Calculations on trigonal HfZr₂S₅Se [P3m1, trigonal] with PBE+D3(BJ) yield a theoretical Eg^dir of 0.997 eV.
Calculations on tetragonal ScAu₂ [I4/mmm, tetragonal] with PBEsol yield a DOS within ~0.2 eV of EF of 0.354 states/eV per atom and an average Fermi velocity of 5.751 10⁵ m/s.